Q: What does r2SCAN on HSE06 geometries give for a N interstitial in m-ZrO2 (charge -2, spin 1/2, about C1 symmetry, nucleus: O with 4 Zr at 2.14 to 2.28 Å, 2.89 Å from the atom with the most spin) (remark: this charge is never the stable one)?
A: The CQ(¹⁷O) is -0.74 MHz and the net spin within the atom's Voronoi cell is 0.008 electrons.

Q: What does DFT-r2SCAN give for an In atom (bonded to 5 O; 2.50 Å from the defect) at interstitial H (charge +1; as a hydroxyl; nearest metals In at 2.5 Å, In at 2.7 Å, In at 2.7 Å, Ga at 2.8 Å and Ga at 2.9 Å) in a-In-Ga-O (cation ratio In:Ga = 3:1) (remark: such values missed their lab check, which had only other elements; a learned potential made the glass; includes a lasting rearrangement of the glass)?
A: The quadrupole coupling constant C_Q of ¹¹⁵In is -271 MHz and the quadrupolar asymmetry parameter ηQ is 0.17.

Task: estimate the DFT-PBEsol result for the band of the Ge-B stretch of BH2 bonded to Ge and Si (mixed with the bend of SiH bonded to B and two Si; one mode per cell) at the reacting site after the step BH3(g) → BH2* + H* (at the two atoms of one dimer (bare Si and bare Ge)) on otherwise H-terminated Si(001)-2×1 (2.4 nm² per periodic cell) (remark: not checked against measurements; the product may have lower forms).
Answer: infrared intensity I⊥ (per cell, field perpendicular to the surface plane) 0.2 km/mol

Q: What does HSE06 ΔSCF give for an O atom (bonded to 2 Si at 1.63 Å with an angle of 154°; 4.5 Å into the amorphous Si4O5N2 from the interface) in a stack of Si4O5N2 on Si(001) (remark: atoms' shifts narrowly missed their lab check; one small model of the interface)?
A: The O 1s CLS vs. mean BE inside a-Si4O5N2 is 0.14 eV.

Task: estimate the rev-vdW-DF2 on r2SCAN+rVV10 geometries result for one HCl molecule in amorphous SiCN:H with a hydrogen content of 39 at.% (simulation cell Si36N22C28H54) (most stable site in a single supercell, center 2.79 Å from the nearest unperturbed host atom, shortest guest–host distance d(H–H) = 1.54 Å) (remark: not checked against measurements; the glass is a bond-switching model; for the intact gas, which may also react with the glass).
Answer: solution energy E_sol (gas-phase reference, negative = bound) -0.48 eV

Task: estimate the RPBE ΔSCF on r2SCAN+rVV10 geometries result for a Si atom (in SiH2; bonded to 2 H, and to 4 Cu of the surface) of reacted SiH4 (split into SiH2 (on Cu) and 2 × H (on Cu)) on pristine copper (100) substrate (0.99 nm⁻² coverage) (remark: its lab check passed, but had no case like this; other products may be lower).
Answer: binding energy of the Si 2p3/2 photoemission line (zero at the Fermi level, calibrated using one measured line) 100.09 eV

Q: What does HSE06 on r2SCAN geometries give for an O atom (bonded to 3 In and 1 Zn at 1.94 to 2.61 Å) in reduced-density amorphous InGaZnO4 (ρ = 5.53 g cm⁻³) (quenched sample no. 3, free of defects) (remark: such values missed their lab check; a learned potential made the glass)?
A: The ¹⁷O quadrupole coupling constant (C_Q) is 5.49 MHz.

Q: What does RPBE//r2SCAN+rVV10 give for the reaction MoO2Cl2 → MoO2Cl* + Cl* (dissociative adsorption) on bare (101) face of anatase-phase TiO2 (in-plane supercell area 1.16 nm²) (remark: not checked against measurements)?
A: The adsorption energy before reaction, E(adsorbed) − E(separated) is 0.19 eV and the reaction energy from separated reactants to product is -0.05 eV.

Q: What does PBE0-D3(BJ)/SMD//B3LYP-D4 with no outer waters give for the aqueous conversion of [In(C2H3N3)(OH)(H2O)4]²⁺ (octahedral, singlet, ligand bound by 1 ring N, protonated at ring N) to [In(C2H3N3)(OH)(H2O)5]²⁺ (pentagonal bipyramidal, singlet, ligand bound by 1 ring N, protonated at ring N) (balanced by liquid water; ligand, in any protonation state: 1,2,4-triazole) (remark: not checked against measurements)?
A: The change in standard Gibbs free energy at 25 °C is 12.8 kJ/mol.

Q: What does r2SCAN on r2SCAN+rVV10 geometries give for the reaction Al-N + NH3 → Al-NH2 + H-N of one molecule with one Al-N bond in amorphous AlN (at one 1.84 Å bond picked as typical, with the attacked Al bonded to 4 N, and the leaving N to 4 Al at angles of 85°, 126° and 129° to the bond) (remark: not checked against measurements; a learned potential made the glass; other bonds change too; the search is unsure in glasses with a metal; includes a lasting rearrangement of the glass)?
A: The pre-reactive complex energy relative to the separated reactants (free molecule and empty glass) is 2.51 eV.

Q: What does RPBE//rev-vdW-DF2 give for Mo/N-terminated β-Mo2N(001) with adsorbed CH2CCH2 (remark: the same calculation in rev-vdW-DF2 missed its lab check on binding energies)?
A: The harmonic-oscillator adsorption free energy at 10 Pa, 200 °C is -0.46 eV, the harmonic-oscillator adsorption free energy at 10 Pa, 300 °C is -0.18 eV and the harmonic-oscillator adsorption free energy at 10 Pa, 400 °C is 0.10 eV.

Task: estimate the transition-state theory on HSE06-D3(BJ)//r2SCAN+rVV10 result for the reaction N-H* + SiMe2(nOct)(NMe2) → N-SiMe2(nOct)* + HNMe2 (SiMe2(nOct)(NMe2) = (dimethylamino)dimethyl(octyl)silane) on a-Si3N4 with 4.3 NH2/nm² and 4.3 NH/nm² (surface cell area 2.33 nm², p = 10 Pa) (remark: not checked against measurements; its edge-sharing tetrahedra may be unusually reactive; one patch of a glass that a learned potential made; the slab has a lower form).
Answer: Arrhenius activation energy of the gaseous product's desorption step, 250 °C 0.45 eV and base-10 logarithm of the product desorption rate constant in s⁻¹ at 250 °C 12.6

Task: estimate the ωB97M-V/SMD//B3LYP-D4 with 12 explicit outer waters plus a DLPNO-CCSD(T) correction found without them result for the aqueous equilibrium [TaO(OH)4(H2O)]⁻ + C4H6O6 ⇌ [Ta(C4H3O6)(OH)3]⁻ + 3 H2O (ligand, in any protonation state: L-tartrate) (remark: not checked against measurements, and ωB97M-V/SMD's mean absolute error on binding constants is 1.8 log units).
Answer: log10 equilibrium constant (25 °C) 12.0

Task: estimate the r2SCAN+rVV10 result for polar orthorhombic (Pca21) Hf0.5Zr0.5O2 with Mn on 6.25% of the cation sites and compensating vacancies on 3.12% of the O sites (stress-free, one quasi-random Hf15Zr15Mn2O62 cell).
Answer: Born effective charge Z* of Mn (average) 2.45 e, Born effective charge Z* of Hf (average) 5.20 e, Born effective charge Z* of Zr (average) 5.29 e and Born effective charge Z* of O (average) -2.62 e

Q: What does HSE06 + one-dimensional multiphonon theory give for Cr on the Hf site in monoclinic HfO2 (#14) (net spin moment: 2 μB for charge +2, 1 μB for charge +1) (remark: the same atoms are lower as another defect; the host also self-traps holes; such values missed their lab check badly, and real capture can be far faster)?
A: The hole-capture cross section of the +1 charge state at 300 K, direct multiphonon process is 8.7e-20 cm², the hole-capture cross section of the +1 charge state at 150 K, direct multiphonon process is 1e-21 cm², the hole-capture cross section of the +1 charge state at 450 K, direct multiphonon process is 6.7e-19 cm², the hole trapping coefficient at 300 K via direct multiphonon emission, trap charge state +1 prior to capture is 5.7e-13 cm³/s and the thermal activation energy of σp near 300 K, hole capture by the defect in charge state +1 is 0.15 eV.

Q: What does DLPNO-CCSD(T)/CBS//B3LYP-D4 plus ωB97M-V/SMD solvation give for Si–Cl bond cleavage by F⁻ in Si(SiH3)3–Cl (a cluster model of halogen-etched silicon) in aqueous solution (no further explicit waters, etchant at 1 mol/L, direct path with no adduct) (remark: this method missed its lab check; rough, as its top isn't a saddle; with so few waters the separated reactants lie too high, so the etchant seems too reactive)?
A: The ΔG‡ at 25 °C (maximum rise in G from the reactants or any prior minimum) is 21.9 kJ/mol and the common logarithm of the transition-state theory (TST) rate per bond per second in 1 molar etchant at 25 °C is 9.0.

Q: What does ωB97X-D3(BJ) give for the reactant complex of the gas-phase abstraction MoO2Br2 + SiCl3 → MoO2Br + SiBrCl3 (doublet)?
A: The entropy with respect to the infinitely separated reactants (298 K, 1 bar) is -169.2 J/(mol K), the Mo···Si separation in the additional bonding contact between the reactants is 2.74 Å, the Mayer bond order of the additional Mo–Si bond between the two reactants is 0.46, the overall charge on the first reactant's atoms by Hirshfeld (stockholder) partitioning is -0.12 e and the net spin population on the first reactant fragment is 0.57.

Q: What does r2SCAN+rVV10 on rescaled rev-vdW-DF2 geometries give for near-surface O diffusion into the Si-terminated NiSi2(111) slab (2.0 O/nm², most stable surface site → most stable subsurface site within the top 2.58 Å) (remark: not checked against measurements)?
A: The Ea (overall, without ZPE) is 2.08 eV.

Task: estimate the optB88-vdW//rev-vdW-DF2 result for RuCl2(CO)2 on Ru(0001) with 5.9 preadsorbed Cl atoms per nm² (slab cell with a surface area of 1.02 nm²) (remark: the same calculation in rev-vdW-DF2 missed its lab check on clean surfaces).
Answer: ΔEf (vs. Ru(s), CH4(g), H2O(g), HCl(g), H2(g)) 1.82 eV and weakening of adsorption relative to the clean surface (positive if weaker) 2.24 eV

Task: estimate the PBEsol + Landauer transport result for Sn_Al substitution at the Σ3 (112)[1-10] STGB in CsCl-type RuAl (2.29 solutes per nm² of boundary) (remark: the same calculation in r2SCAN missed its lab check on pure metals' clean boundaries; may not be converged).
Answer: solute contribution to the specific grain boundary resistance -0.016 fΩ m², specific resistance 0.606 fΩ m², average reflection probability R 45.3 % and ballistic Landauer conductance per unit area 0.7481 ×10¹⁵ S/m²

Q: What does rev-vdW-DF2 give for the reaction HCO* → CH* + O* on Mo(110) precovered with 10.7 O per nm² (1.12 nm² cell) (remark: not checked against measurements; the layer has a lower arrangement that the search missed)?
A: The ΔE_rxn (species adsorbed separately) is -1.40 eV.

Q: What does harmonic transition-state theory on optB88-vdW//rev-vdW-DF2 give for the reaction CH2* → CH* + H* on Ru/Si-terminated CsCl-type RuSi(110) (remark: the same calculation in rev-vdW-DF2 missed its lab check on barriers)?
A: The log10 kf(200 °C) in s⁻¹ is 10.8, the log10 kf(300 °C) in s⁻¹ is 11.2, the log10 kf(400 °C) in s⁻¹ is 11.5 and the log10 of the reverse reaction rate per site in s⁻¹ at unit coverages and 300 °C is 10.7.

Task: estimate the HISS + transition-state theory with r2SCAN prefactors result for O-vacancy defect in an a-In-Zn-O film composition of In:Zn = 5:1 (atomic) (averaged over samples) (remark: a learned potential made the glass; not checked against measurements).
Answer: log D (base 10, D in cm²/s) for the +2 charge state at 100 °C -18.8, log D (base 10, D in cm²/s) for the +2 charge state at 200 °C -14.9, log D (base 10, D in cm²/s) for the +2 charge state at 300 °C -12.4 and log D (base 10, D in cm²/s) for the +2 charge state at 400 °C -10.7

Q: What does collision-limit rate theory on ωB97M-V//ωB97X-D3(BJ) give for the gas-phase proton-transfer reaction ZnCl2 + H2O2 → Zn(OOH)Cl + HCl (remark: this method missed its lab check on rates; no saddle was found, and the real rate may be far lower)?
A: The log10 of an upper limit on the rate constant (cm³ molecule⁻¹ s⁻¹) at 100 °C in the high-pressure limit is -21.3, the log10 of an upper limit on the rate constant (cm³ molecule⁻¹ s⁻¹) at 200 °C in the high-pressure limit is -18.6, the log10 of an upper limit on the rate constant (cm³ molecule⁻¹ s⁻¹) at 300 °C in the high-pressure limit is -16.8 and the log10 of an upper limit on the rate constant (cm³ molecule⁻¹ s⁻¹) at 400 °C in the high-pressure limit is -15.6.